Simulation summary

[LAK ΔSCF on r2SCAN geometries] amorphous oxide of Ga and Zn in the atomic ratio 1:5, O atom (neighbours Zn at 1.95 Å (which has 4 O), Zn at 1.96 Å (4 O), Zn at 2.01 Å (4 O), Zn at 2.07 Å (4 O)), defect-free, quenched sample 6 (remark: not checked against measurements; a learned potential made the glass): oxygen 1s core-level binding energy minus its mean value in the film without defects = -0.08 eV
[PBEsol ΔSCF on HSE06 geometries] SiO2 on 4H-SiC(1-100), O atom (bonded to 1 C at 1.44 Å and 1 Si at 1.62 Å with an angle of 122°; 2.6 Å from the defect's centre; 1.0 Å into the amorphous SiO2 from the interface) at a Si dangling bond (backed by three C) (charge 0; spin moment 1 μB; 0.4 Å into the 4H-SiC from the interface) in a stack (remark: atoms' shifts narrowly missed their lab check; one small model of the interface; the mean of any spin-split line): change in the same atom's O 1s binding energy on introducing the defect = -0.14 eV
[r2SCAN ΔSCF] amorphous multicomponent oxide with In, Ga and Zn cations in a mole ratio of 1:1:2, O atom (neighbours Zn at 1.96 Å (which has 4 O), Ga at 2.03 Å (5 O), In at 2.11 Å (6 O), In at 2.29 Å (5 O); 2.42 Å from the defect) at interstitial H (charge -1; as H on metal; nearest metals Ga at 1.7 Å, Zn at 2.2 Å, In at 2.2 Å, Zn at 2.8 Å and In at 3.1 Å) (remark: not checked against measurements; a learned potential made the glass; usually not the lowest form at this charge; without the cell's charged background, about 0.2 eV higher per unit of positive charge): oxygen 1s core-level binding energy minus its mean value in the film without defects = -0.55 eV
[HSE06 ΔSCF on r2SCAN geometries] amorphous In-Ga-Zn oxide (In:Ga:Zn = 2:1:3), O atom (neighbours Ga at 1.88 Å (which has 4 O), In at 2.18 Å (5 O), In at 2.25 Å (4 O), In at 2.34 Å (5 O); 2.6 Å from the defect) at an O vacancy (charge 0; the missing O was bonded to 3 In; nearest metals In at 1.9 Å, In at 2.0 Å, In at 2.6 Å, Ga at 2.7 Å and Ga at 3.2 Å) (remark: not checked against measurements; a learned potential made the glass): oxygen 1s core-level binding energy minus its mean value in the film without defects = -0.12 eV
[HSE06 ΔSCF on r2SCAN+rVV10 geometries] amorphous InGaZnO₄ surface at a coverage of 6.9 OH per nm², surface O atom (bonded to Ga and In, and to Ga of the adsorbate; 0.4 Å below the adsorbate-free surface's top heavy atom) beside the adsorbed product of the step O-GaEt2* + H2O → O-GaEt(OH)* + C2H6 (earlier: GaEt3 binds at O-H and loses Et as C2H6), coverage 0.86 per nm² (remark: its lab check passed, but had no case like this; one small patch, and a learned potential made the glass; the surface is metastable, as it has a lower form; the product may have lower forms): O 1s chemical shift referenced to the substrate's own O 1s line = 0.38 eV
[LAK ΔSCF on r2SCAN geometries] Ga₂O₃ (amorphous), O atom (neighbours Ga at 1.81 Å (which has 4 O), Ga at 1.85 Å (4 O), Ga at 2.01 Å (4 O); 2.46 Å from the defect) at an O vacancy with one H 2.1 Å away (charge -1; as H on metal; the missing O was bonded to 3 Ga; the metals nearest to the vacant site are Ga at 1.4 Å, Ga at 1.6 Å, Ga at 2.2 Å, Ga at 3.2 Å and Ga at 3.6 Å) (remark: not checked against measurements; a learned potential made the glass; metals trap two of the electrons; without the cell's charged background, about 0.2 eV higher per unit of positive charge): oxygen 1s core-level binding energy minus its mean value in the film without defects = -0.44 eV
[HSE06 ΔSCF] amorphous Al2O3 on amorphous InGaZnO4, O atom (bonded to 1 H at 0.96 Å, 1 Zn at 1.96 Å and 2 In at 2.20 to 2.36 Å; bonded to the added H; 3.1 Å into the amorphous InGaZnO4 from the interface) at an O vacancy with added H (charge +3; 2.1 Å into the amorphous InGaZnO4 from the interface) in a stack (remark: atoms' shifts narrowly missed their lab check; one small model of the interface; includes a wider rearrangement of the stack; an unsure alignment; atoms move off their sites; the passivant doesn't stay bonded at the defect): oxygen 1s binding energy minus its average over the interior of the amorphous InGaZnO₄ lacking the defect = 2.59 eV
[HSE06 ΔSCF on r2SCAN+rVV10 geometries] α-cristobalite SiO2(101) with 4.9 single silanols per nm², O atom (bonded to C and Ta; one of 5 alike) of intact adsorbed Ta(OEt)5, coverage 0.61 per nm² (remark: not checked against measurements): core-level O 1s binding-energy shift (relative to O bonded to C and Ta in gaseous Ta(OEt)5) = -0.20 eV
[HSE06 ΔSCF on r2SCAN geometries] amorphous Ga-Zn oxide (Ga:Zn = 1:2), O atom (of a hydroxyl; neighbours Ga at 1.87 Å (which has 4 O), Zn at 2.03 Å (4 O); H at 0.976 Å; 0.98 Å from the defect) at interstitial H (charge -1; as a hydroxyl; nearest metals Ga at 2.3 Å, Zn at 2.4 Å, Ga at 2.6 Å, Ga at 2.7 Å and Zn at 2.8 Å) (remark: a learned potential made the glass; it may ionize in a larger cell; metals trap two of the electrons, and in HSE06 such forms are almost never as stable as charge +1; without the cell's charged background, about 0.2 eV higher per unit of positive charge): oxygen 1s core-level binding energy minus its mean value in the film without defects = 1.17 eV
[r2SCAN ΔSCF on r2SCAN+rVV10 geometries] bare Mo(110) slab, O atom (bonded to C and Ru) of intact adsorbed Ru(acac)3, coverage 0.65 per nm² (remark: not checked against measurements; partly dissociated, with a bond stretched by over 18%; at best metastable, as a reacted form is lower; a charge-transfer final state, so the main line may lie higher): O 1s BE shift from O with 2 bonded H neighbors in H₂O vapor (WF of the adsorbate-free surface added) = -3.81 eV, final-state (FS) term of the O 1s CLS (ref. O bound to 2 H in H₂O gas, adsorbate-free surface WF added) = -4.92 eV
[r2SCAN ΔSCF] amorphous oxide of In and Zn in the atomic ratio 2:1, O atom (of a hydroxyl; neighbours In at 2.28 Å (which has 6 O), In at 2.36 Å (6 O), In at 2.53 Å (4 O); H at 0.995 Å; 0.99 Å from the defect) at interstitial H (charge -1; as a hydroxyl; nearest metals In at 2.4 Å, In at 2.7 Å, In at 2.7 Å, In at 2.8 Å and Zn at 2.8 Å) (remark: a learned potential made the glass; the structure isn't a minimum in HSE06; it may ionize in a larger cell; metals trap two of the electrons, and in HSE06 such forms are almost never as stable as charge +1; without the cell's charged background, about 0.2 eV higher per unit of positive charge): oxygen 1s core-level binding energy minus its mean value in the film without defects = 0.56 eV
[HSE06 ΔSCF on r2SCAN geometries] amorphous oxide of In and Ga in the atomic ratio 2:1, O atom (neighbours Ga at 1.98 Å (which has 5 O), In at 2.14 Å (5 O), In at 2.18 Å (6 O), In at 2.27 Å (6 O)), defect-free, quenched sample 8 (remark: not checked against measurements; a learned potential made the glass): oxygen 1s core-level binding energy minus its mean value in the film without defects = -0.17 eV
[PBEsol ΔSCF on r2SCAN geometries] monoclinic ZrO2 [P21/c], Tc on Zr's site, charge +3, atom: O with 1 Tc at 1.79 Å and 2 Zr at 2.31 to 2.36 Å, 1.8 Å from the defect (remark: such values missed their lab check; less sure, as charge may have moved towards the hole): O 1s XPS chemical shift vs. the equivalent site in the defect-free crystal = 1.75 eV, ΔEB(O 1s) relative to the perfect-crystal O site average = 1.52 eV
[HSE06 ΔSCF] monoclinic HfO2(001) on amorphous SiO2, O atom (bonded to 4 Hf at 2.13 to 2.37 Å; 2.1 Å from the defect's centre; 5.2 Å into the monoclinic HfO2 from the interface) at an O vacancy (charge +2; 5.9 Å into the monoclinic HfO2 from the interface) in a stack (remark: atoms' shifts narrowly missed their lab check; one small model of the interface): change in the same atom's O 1s binding energy on introducing the defect = 0.84 eV
[r2SCAN ΔSCF] amorphous multicomponent oxide with In, Ga and Zn cations in a mole ratio of 1:3:6, O atom (neighbours Zn at 1.95 Å (which has 4 O), In at 2.11 Å (6 O), In at 2.13 Å (5 O)), defect-free, quenched sample 7 (remark: not checked against measurements; a learned potential made the glass): oxygen 1s core-level binding energy minus its mean value in the film without defects = -1.23 eV
[PBEsol ΔSCF on HSE06 geometries] SiO₂-on-silicon system with (001) substrate orientation, O atom (bonded to 1 P at 1.64 Å and 1 Si at 1.64 Å with an angle of 152°; bonded to the added P; 0.7 Å into the Si from the interface) at a Si dangling bond (backed by two Si and one O) with P in place of the Si (charge 0; 1.1 Å into the Si from the interface) in a stack (remark: atoms' shifts narrowly missed their lab check; one small model of the interface; includes this model's interface dipole): oxygen 1s binding energy minus its average over the interior of the amorphous SiO₂ lacking the defect = -1.23 eV, O 1s initial-state shift with respect to the average binding energy in the interior of the amorphous SiO₂ without the defect = 0.35 eV, final-state contribution to the O 1s core-level shift relative to the mean line inside defect-free amorphous SiO₂ = -1.58 eV
[LAK ΔSCF on r2SCAN geometries] amorphous oxide of Ga and Zn in the atomic ratio 5:1, O atom (neighbours Ga at 1.80 Å (which has 4 O), Ga at 1.83 Å (4 O); 2.47 Å from the defect) at interstitial H (charge -1; as H on metal; nearest metals Ga at 1.6 Å, Ga at 1.6 Å, Ga at 2.9 Å, Ga at 3.0 Å and Ga at 3.3 Å) (remark: not checked against measurements; a learned potential made the glass; usually not the lowest form at this charge; without the cell's charged background, about 0.2 eV higher per unit of positive charge): oxygen 1s core-level binding energy minus its mean value in the film without defects = -1.40 eV
[HSE06 ΔSCF on r2SCAN geometries] amorphous multicomponent oxide with In, Ga and Zn cations in a mole ratio of 3:2:1, O atom (of a hydroxyl; neighbours Ga at 1.86 Å (which has 4 O), In at 2.21 Å (6 O); H at 1.027 Å; 1.03 Å from the defect) at interstitial H (charge -1; as a hydroxyl; nearest metals Ga at 2.3 Å, Zn at 2.6 Å, In at 2.7 Å, Ga at 2.7 Å and Ga at 3.0 Å) (remark: a learned potential made the glass; it may ionize in a larger cell; metals trap two of the electrons, and in HSE06 such forms are almost never as stable as charge +1; without the cell's charged background, about 0.2 eV higher per unit of positive charge): oxygen 1s core-level binding energy minus its mean value in the film without defects = 1.09 eV
[r2SCAN ΔSCF on HSE06 geometries] amorphous SiO2 on amorphous InGaZnO4, O atom (bonded to 1 O at 1.45 Å and 2 Zn at 1.99 to 2.04 Å; bonded to the added O; 2.5 Å into the amorphous InGaZnO4 from the interface) at interstitial O (charge 0; 1.7 Å into the amorphous InGaZnO4 from the interface) in a stack (remark: atoms' shifts narrowly missed their lab check; one small model of the interface): oxygen 1s binding energy minus its average over the interior of the amorphous InGaZnO₄ lacking the defect = 1.70 eV
[r2SCAN ΔSCF] amorphous oxide of In and Ga in the atomic ratio 1:1, O atom (neighbours In at 2.04 Å (which has 5 O), In at 2.06 Å (6 O), In at 2.10 Å (5 O); 2.69 Å from the defect) at an O vacancy (charge 0; the missing O was bonded to 3 In and 1 Ga; nearest metals In at 1.7 Å, Ga at 1.8 Å, In at 2.2 Å, In at 2.6 Å and Ga at 3.0 Å) (remark: not checked against measurements; a learned potential made the glass): oxygen 1s core-level binding energy minus its mean value in the film without defects = -0.61 eV
[PBEsol ΔSCF on HSE06 geometries] a-ZrO₂/a-Al₂O₃ stack, O atom (bonded to 2 Zr at 1.97 to 2.00 Å with an angle of 142°; 5.4 Å from the defect's centre; 5.1 Å into the amorphous ZrO2 from the other interface) at an O vacancy (charge 0; 1.8 Å into the amorphous ZrO2 from the interface) in a stack (remark: atoms' shifts narrowly missed their lab check; one small model of the interface): oxygen 1s binding energy minus its average over the interior of the amorphous ZrO₂ lacking the defect = -0.41 eV, O 1s initial-state shift with respect to the average binding energy in the interior of the amorphous ZrO₂ without the defect = -0.29 eV, final-state contribution to the O 1s core-level shift relative to the mean line inside defect-free amorphous ZrO₂ = -0.12 eV
[HSE06 ΔSCF on r2SCAN geometries] α-aluminium oxide, Mg dopant on an Al site adjacent to a Zr dopant on an Al site (Mg_Al–Zr_Al), charge 0, atom: O with 2 Al at 1.81 to 1.91 Å, 1 Zr at 1.95 Å and 1 Mg at 2.13 Å, 2.0 Å from the defect (remark: such values missed their lab check): O 1s core-level shift relative to the perfect crystal = -0.06 eV
[PBEsol ΔSCF on r2SCAN geometries] W(110)/m-HfO₂(010)/W(110) MIM structure with 5.6 added oxygen atoms per nm², O atom (bonded to 3 W at 2.01 to 2.19 Å; 3.2 Å from the defect's centre; 1.1 Å outside the electrode's outer plane) at La on Hf's site (2.7 Å into the monoclinic HfO2(010) from the electrode's outer plane) in a stack (remark: atoms' shifts narrowly missed their lab check; one small model of the interface; includes a wider rearrangement of the stack; atoms move off their sites; the shift's zero is unsure by a few tenths of an eV): ΔEB(O 1s) with respect to the mean EB 3 to 5.5 Å from the metal in monoclinic HfO₂(010) without the defect = -0.32 eV, initial-state component of the O 1s CLS vs. the mean line in pristine m-HfO₂(010) at 3–5.5 Å from the metal = 0.64 eV, final-state contribution to the O 1s core-level shift relative to the average line 3 to 5.5 Å from the metal in defect-free monoclinic HfO₂(010) = -0.96 eV
[PBEsol ΔSCF on r2SCAN geometries] cubic indium sesquioxide, Mg dopant on an In site adjacent to a Mg dopant on an In site (Mg_In–Mg_In), charge 0, on the In site with 6 O at 2.13 to 2.23 Å, atom: O with 1 O at 1.52 Å, 1 Mg at 2.06 Å and 2 In at 2.38 to 2.39 Å, 2.1 Å from the defect (remark: such values missed their lab check; less sure, as charge may have moved towards the hole): O 1s core-level shift relative to the perfect crystal = 1.92 eV